Simulation summary

Within hybrid DFT (HSE06), Bi$_{2}$Sb$_{4}$O$_{8}$BrCl (I4/mmm) is found to have a calculated band gap of 1.50 eV.
Within vdW-DF3-opt2, the ZnAl$_{4}$As$_{4}$Se(11$\bar{2}$0) surface (R3m) (8.0 Å film) (remark: doubtful: it includes the strain energy of another functional's geometry) is found to have a surface energy of 0.80 J/m2.
the Cs$_{2}$SiH$_{6}$(110) surface (Fm$\bar{3}$m) (11.8 Å film) was studied in DFT (PBEsol), where its ionization energy equals 4.35 eV.
LaLuTa$_{2}$N$_{4}$O$_{2}$ (Fmm2) was studied in DFT (r2SCAN), where its volume equals 12.6 Å³/atom.
A neutral Sn antisite on the Te site in SnGeSeTe (Pm) (32-atom cell, from the pure elements) was studied in MACE-MPA-0 (machine-learned potential), where its formation energy equals 0.95 eV.
Within DFT (r2SCAN), a (10$\bar{1}$0) thin film of Mo$_{2}$GaC (about 8 Å thick) is found to have a density of states within about 0.2 eV of the Fermi level of 0.752 states/eV per atom.
A (010) thin film of W$_{2}$MoVO$_{8}$ (about 10 Å thick (on the ordered crystal's own axes)) was studied in DFT (PBEsol) (remark: doubtful), where its density of states within about 0.2 eV of the Fermi level equals 0.411 states/eV per atom, its spin polarisation near the Fermi level equals -0.25 % and its largest spin moment on one atom equals 1.020 μB.
The (001) surface of Cu4ZrS4 (I-42m) (10.7 Å film) was studied in hybrid DFT (HSE06), where its calculated band gap equals 2.25 eV.
Within rMS-RPBEl, the copper(II) tantalate(001) surface (P$\bar{1}$) (17.8 Å film) (remark: not the ground state) is found to have a net magnetic moment of 0.11 μB/atom.
Within mBEEF, a neutral Ir antisite on the Zr site in Zr$_{2}$Ir$_{3}$PtSi$_{4}$ (P$\bar{4}$m2) (40-atom cell) is found to have a density of states within about 0.4 eV of the Fermi level of 0.396 states/eV per atom.
InAl$_{2}$P$_{3}$ (C2/m) was studied in PET-OMAD-S (machine-learned potential), where its volume equals 22.3 Å³/atom.
Within PBEsol+DMFT, Co$_{4}$InSe$_{8}$ (F$\bar{4}$3m) is found to have a largest lasting moment of a d shell in the paramagnet of 0.123 μB and a largest instantaneous moment of a d shell of 1.338 μB.
Within r2SCAN+rVV10+SOC, BiAs$_{3}$S$_{6}$ (P2$_{1}$/m) (remark: doubtful: it includes the strain energy of another functional's geometry) is found to have a formation energy of -0.22 eV/atom.
Within hybrid DFT (HSE06), S at the I position (5-fold site) in Ba$_{4}$PoI$_{4}$ (C2/m) (1 in 12) (remark: doubtful: it includes the strain energy of another functional's geometry) is found to have a substitution energy of -1.28 eV.
Within vdW-DF-C09, the (110) surface of WPtNi (I4mm) (9.6 Å film) is found to have a density of states within about 0.2 eV of the Fermi level of 0.947 states/eV per atom.
Within PBEsol+SOC, Na at the Ni position in barium nickel trioxide (P6$_{3}$mc) (1 in 6) is found to have a net spin moment of the cell of 2.964 μB, a largest spin moment on one atom of 0.334 μB and a largest orbital moment on one atom, in size of 0.019 μB.